Crystal	Space group	System	Functional	Remark	Result
C	Fd-3m	interstitial C, charge -1, spin 1/2, about C2v symmetry, nucleus: C with 4 C at 1.40 to 1.58 Å, 2.2 Å from the atom with the most spin, mean of 2 alike	HSE06	-	principal ¹³C hyperfine coupling constant of smallest magnitude 61.9 MHz; ¹³C hyperfine tensor eigenvalue with the second-largest absolute value 63.2 MHz; largest-magnitude principal value of the ¹³C hyperfine tensor 79.1 MHz; core contribution to A_iso(¹³C) -3.87 MHz
amorphous Si3N4 with 4.3 NH2 and 4.3 NH per nm²	-	MoO2Br2 adsorbed on a full inhibitor layer of acetylacetone (enol) (bound by Hacac + NH2* → C5H7O2* + NH3; 3.4 per nm²), less one molecule per cell,, 1.16 nm² cell, gas at 10 Pa	transition-state theory on rev-vdW-DF2//r2SCAN+rVV10	not checked against measurements; one patch of a glass that a learned potential made; the slab has a lower form; with estimated vibrations	log10 of the equilibrium fractional coverage of the molecular (non-dissociated) precursor state at 400 °C, ignoring its reactions -7.5
3-layer WSe₂ nanosheet with AbA CaC AbA interlayer registry	-	sites labeled bottom to top, uppercase for anions, external vertical electric field D/ε0, upward taken as positive, frozen geometry	HSE06 on r2SCAN+rVV10 geometries	not checked against measurements	calculated E_gap under a -2 V/nm applied field 1.575 eV; calculated E_gap under a 0 V/nm applied field 1.774 eV; calculated E_gap under a 2 V/nm applied field 1.575 eV
aqueous half-reaction [IrCl6]²⁻ + e⁻ ⇌ [IrCl6]³⁻	-	-	ωB97M-V/C-PCM//B3LYP-D4 with no outer waters and a literature proton hydration energy	the same calculation in ωB97M-V/SMD missed its lab check	standard electrode potential vs SHE 1.30 V
NH on S's site in free-standing monolayer 1T-HfS2	-	-	HSE06	not checked against measurements	formation energy when neutral (from N2 gas, H2 gas and α-S) 0.19 eV
the gas-phase reaction Nb(OMe)5 → Nb(OMe)4 + OMe	-	-	a collision-limit estimate on PBE0-D3(BJ)	not checked against measurements	log10(k∞,max/s⁻¹) at 200 °C -19.6; log10(k∞,max/s⁻¹) at 300 °C -12.9; log10(k∞,max/s⁻¹) at 400 °C -8.2
Ta	Im-3m	r²SCAN geometry	r2SCAN with spin–orbit coupling + Boltzmann transport with a constant mean free path	the same calculation in r2SCAN missed its lab check	weak-field ordinary Hall coefficient at 295 K 0.941 ×10⁻¹⁰ m³/C
bixbyite In₂O₃	Ia-3	complex formed by an O self-interstitial and the H interstitial, charge -1, atom: O with 1 H at 0.97 Å, 3 In at 2.19 to 2.20 Å and 3 O at 2.43 to 2.44 Å, part of the defect	r²SCAN	-	ground-state partial charge on oxygen from Bader analysis -1.26 e; change in O Bader charge relative to the perfect crystal 0.03 e